First-principles data

| Compound | System | Functional | Remark | Added area-specific resistance vs. the undoped boundary [fΩ m²] | Resistance-area product [fΩ m²] | Mean electron reflectance [%] | Landauer conductance divided by cross-sectional area [×10¹⁵ S/m²] |
|---|---|---|---|---|---|---|---|
| S at the (10-12)[1-210] symmetric tilt grain boundary in hcp Ru | substituting for Ru, 2.92 solute atoms per nm² | LAK + Landauer transport | the same calculation in r2SCAN missed its lab check on pure metals' clean boundaries; may not be converged | 0.078 | 0.629 | 52.3 | 0.8324 |
| O at the Σ3(111)[1-10] coherent twin boundary in fcc Cu | at interstitial sites, 6.02 atoms nm⁻² of solute | r2SCAN + Landauer transport | this method missed its lab check on pure metals' clean boundaries | 1.44 | 1.46 | 62.0 | 0.4238 |
| Ag at the Σ9 (221)[1-10] symmetric tilt grain boundary in bcc Mo | substituting for Mo, 3.36 solute atoms per nm² | r2SCAN + Landauer transport | this method missed its lab check on pure metals' clean boundaries; may not be converged | 0.024 | 0.918 | 52.4 | 0.5705 |